monoclinic hafnium oxide (P2₁/c), Ruᵢ defect, spin-polarized, total moment 1 μB at charge state +1 and 0 μB at charge state 0; HISS (remark: the host also self-traps holes; such values missed their lab check); photoluminescence linewidth at 0 K for recombination of a valence-band hole with the defect in charge state 0: 0.49 eV
β-Si3N4 (P63/m), N on Si's site, net spin 1 μB at charge -4 and 0 μB at charge -5; r²SCAN (remark: one charge is never the lowest (negative U); the same atoms are lower as another defect; an unsure charge correction; such values missed their lab check); photoluminescence linewidth at 0 K for recombination of a valence-band hole with the defect in charge state -5: 0.45 eV
diamond cubic silicon, C_Si–Zn_Si, spin-polarized, total moment 1 μB at charge state -1 and 0 μB at charge state -2; DD-r2SCAN (remark: such values missed their lab check); emission bandwidth at 0 K for electron capture by a center of charge -1: 0.15 eV
diamond-cubic germanium, Tiᵢ defect, spin-polarized, total moment 2 μB at charge state +2 and 3 μB at charge state +1; HISS (remark: such values missed their lab check); emission bandwidth at 0 K for electron capture by a center of charge +2: 0.07 eV; photoluminescence linewidth at 0 K for recombination of a valence-band hole with the defect in charge state +1: 0.07 eV
alpha-Al2O3 (R-3c), Cr on Al's site, net spin 1 μB at charge +2 and 2 μB at charge +1; DD-r2SCAN (remark: such values missed their lab check); emission bandwidth at 0 K for electron capture by a center of charge +2: 0.79 eV
zinc-blende InP (F-43m), Ga on P's site, net spin 2 μB at charge 0 and 1 μB at charge -1; r²SCAN (remark: the spin is unsure; such values missed their lab check); emission bandwidth at 0 K for electron capture by a center of charge 0: 0.13 eV; photoluminescence linewidth at 0 K for recombination of a valence-band hole with the defect in charge state -1: 0.13 eV
alpha-gallium nitride, Li_Ga–Hᵢ, spin-polarized, total moment 2 μB at charge state +1 and 1 μB at charge state 0; HISS (remark: such values missed their lab check); emission bandwidth at 0 K for electron capture by a center of charge +1: 0.47 eV
4H-SiC (P63mc), Co on Si's site, on the hexagonal site of Si, net spin 3 μB at charge 0 and 4 μB at charge -1, in a metastable form at charge 0; HISS (remark: the spin is unsure; such values missed their lab check); emission bandwidth at 0 K for electron capture by a center of charge 0: 0.36 eV; photoluminescence linewidth at 0 K for recombination of a valence-band hole with the defect in charge state -1: 0.34 eV
β-Ga2O3 (C2/m), Fe on Ga's site, on the Ga site with 6 O neighbours at a mean 2.00 Å, net spin 5 μB at charge 0 and 4 μB at charge -1; DD-r2SCAN (remark: the host also self-traps holes; this level is far from its measurements; such values missed their lab check); photoluminescence linewidth at 0 K for recombination of a valence-band hole with the defect in charge state -1: 0.59 eV
C (Fd-3m), vacancy of C, net spin 1 μB at charge +1 and 0 μB at charge 0; HSE06 (remark: the spin is unsure; may be a broken-symmetry spin state; such values missed their lab check); emission bandwidth at 0 K for electron capture by a center of charge +1: 0.24 eV; photoluminescence linewidth at 0 K for recombination of a valence-band hole with the defect in charge state 0: 0.24 eV
α-quartz silica, V_O defect, net spin moment: 1 μB for charge +1, 0 μB for charge 0, metastable defect configuration for charge +1; HSE06 (remark: one charge is never the lowest (negative U); such values missed their lab check); emission bandwidth at 0 K for electron capture by a center of charge +1: 0.83 eV
monoclinic ZrO2 (P21/c), interstitial H, net spin 0 μB at charge +1 and 1 μB at charge 0; HSE06 (remark: one charge is never the lowest (negative U); the host also self-traps holes; such values missed their lab check); photoluminescence linewidth at 0 K for recombination of a valence-band hole with the defect in charge state 0: 0.54 eV
zinc-blende gallium arsenide (F4̄3m), Ru_Ga defect, spin-polarized, total moment 1 μB at charge state 0 and 2 μB at charge state -1; HSE06 (remark: the spin is unsure; such values missed their lab check); photoluminescence linewidth at 0 K for recombination of a valence-band hole with the defect in charge state -1: 0.12 eV
zinc-blende Si₀.₅Ge₀.₅, Se_Si defect, atomically ordered alloy, net magnetization 0 μB/cell (q = +2), 1 μB/cell (q = +1); r²SCAN (remark: such values missed their lab check); emission bandwidth at 0 K for electron capture by a center of charge +2: 0.07 eV; photoluminescence linewidth at 0 K for recombination of a valence-band hole with the defect in charge state +1: 0.07 eV